{"formula": "θ-TaN", "case": "(20-21) facet", "xc": "r2SCAN+rVV10", "specific surface energy [J/m^2]": 3.6}
{"formula": "Mn4Al11", "sg": "P-1", "xc": "r2SCAN", "calculated band-gap energy [eV]": 0.0}
{"formula": "YAuTe2", "sg": "P-421m", "xc": "r2SCAN+rVV10", "net spin moment [μ_B/atom]": 0.0}
{"formula": "MgIrPtSi₂", "sg": "P4/nmm", "case": "Hᵢ defect", "xc": "PBEsol", "binding energy of a single interstitial H atom [eV]": -0.56, "ΔV_rel(H_i) [Å^3]": 2.5, "change in the cell's net magnetic moment due to a single hydrogen interstitial [μB]": 0.00}